Simulation summary

crystal & symmetry & case & functional & result \\
\hline
wurtzite GaN & P63mc & B on Ga's site next to Mn on Ga's site, charge 0, spin 2, about C1 symmetry, nucleus: Ga with 4 N at 1.93 to 1.96 Å, 3.28 Å from the atom with the most spin & r2SCAN on HSE06 geometries & ⁶⁹Ga nuclear quadrupole coupling eQV_zz/h 2.04 MHz; local spin population from Voronoi analysis 0.013 electrons \\
beta-gallium sesquioxide & - & H-Zn pair (H$_\text{i}$–Zn$_\text{Ga}$), charge +1, spin 1/2, on the Ga site with 4 O at a mean 1.84 Å, about C1 symmetry, nucleus: Ga with 4 O at 1.81 to 1.86 Å, 3.3 Å from the atom with the most spin & HSE06 & ⁶⁹Ga nuclear quadrupole coupling eQV_zz/h -25.4 MHz; EFG asymmetry parameter η 0.35; local spin population from Voronoi analysis -0.002 electrons; s-projected spin magnetization within the atom's PAW sphere -0.002 electrons; local p-channel spin population (PAW-sphere projection) -0.002 electrons; d-orbital spin population in the atom's PAW sphere 0.001 electrons \\